According to PET-OMAD-S (machine-learned potential), rhombohedral Ga7N2P3As2 in R3m has an elastic constant C44 of 39.55 GPa, a Poisson's ratio (Hill average) of 0.287, a Vickers hardness (empirical estimate) of 6.483 GPa, a longitudinal speed of sound in a polycrystal of 5.385 km/s, a transverse speed of sound in a polycrystal of 2.944 km/s and an elastic Debye temperature of 371.8 K. According to PBEsol, monoclinic AlRu3Co4 in Cm has a density of states within about 0.2 eV of the Fermi level of 1.166 states/eV per atom, a spin polarisation near the Fermi level of -19.70 % and a largest spin moment on one atom of 1.441 μB.